According to r2SCAN+rVV10//rev-vdW-DF2, the reaction SiI2CH3* → CH3* + SiI2* on Mo/Si-terminated tetragonal MoSi2(110) (remark: the same calculation in rev-vdW-DF2 missed its lab check) has an energy barrier for the surface reaction from the adsorbed initial state of 2.12 eV.